| Crystal | Space group | Case | observed | Method | Remark | Result |
|---|---|---|---|---|---|---|
| (11-20)-oriented AuCd surface | R-3m | 9.0-Å-thick slab | - | optB88-vdW | - | workfunction 4.3 eV |
| C3Hf4N | Pm-3m | - | - | PBE | - | mass density 12.82 g/cc; average nearest-neighbour interatomic distance 2.312 Å; lattice parameter a 4.625 Å; mean interatomic distance between carbon and its 6 nearest neighbouring atoms 2.312 Å; mean interatomic distance between nitrogen and its 6 nearest neighbouring atoms 2.312 Å |
| (11-20)-oriented ordered Mg0.5Zn0.5Se surface | R3m | 10.2-Å-thick slab | - | PBEsol | - | ionization potential (IP) 5.9 eV |
| (11-20)-oriented AlCuNi surface | P3m1 | 4.0-Å-thick slab | - | PBEsol | - | workfunction 4.5 eV |
| SSe2Te3Zn6 | P31m | - | - | PBEsol | - | bulk modulus K 57 GPa |
| alpha-tin | - | point defect V_Sn (q = 0), 32-atom supercell, elemental reference states | Sn (I41/amd): vacancy formation energy 0.5 eV (average of experimental values) | PBE+D3(BJ) | doubtful | defect formation energy 1.7 eV |
| GeNiPt | Pmmn | - | - | MACE-MPA-0 (machine-learned potential) | - | atomic volume 14 Å^3/atom |
| Ge2N2O | - | (110) surface slab, around 9 angstroms thick, outermost nitrogen swapped out for arsenic | - | PBE | - | computed energy gap 0.4 eV |